Simulation summary

a vacuum-separated HfO2 (-111) slab containing 6 cation layers and constructed from the monoclinic structure (space group P21/c) (no surface passivation, Al incorporated on Hf sites of the second cation layer from the top, 2 per 44 Å² cell along with 1 oxygen vacancy) was studied in r2SCAN+rVV10 (remark: not checked against measurements; includes a move of the O vacancy to the surface), where its mean effective coordination number of Al equals 4.9 and its shortest distance from Al to O vacancy equals 4.64 Å.